hexagonal VMoCo₆ (P6̄m2, hexagonal) by r²SCAN + spin-orbit coupling => MAE density -0.53 MJ/m³, magnetic anisotropy energy (MAE) -0.041 meV per magnetic atom, spin magnetization μ₀M 0.39 T
tetragonal V₂In (I4/mmm, tetragonal) by r²SCAN + spin-orbit coupling => MAE density 0.39 MJ/m³, magnetic anisotropy energy (MAE) 0.059 meV per magnetic atom
hexagonal La₃YBi₅ (P6₃/mcm, hexagonal) by r²SCAN+rVV10 (remark: metallic, and in good metals electrons carry most of the heat) => B/G 1.95, speed of longitudinal sound waves 3.25 km/s, speed of sound (transverse waves) 1.80 km/s, Debye-averaged speed of sound 2.00 km/s, Debye temperature 189 K, minimum phonon thermal conductivity 0.38 W/m·K
monoclinic Li₄FeGeO₆ (C2, monoclinic) by r²SCAN+U => ΔEf -2.02 eV per atom